DFT results

SrO2H2 (Pnma, no. 62)
functional: vdW-DF-cx
formation energy per atom: -1.9 eV per atom
measured: formation enthalpy = -959 kJ/mol, or -1.99 eV/atom (298 K)

Ti5Ge3 (P63/mcm, no. 193)
functional: BLYP
net magnetic moment μ: 0.0 μ_B/atom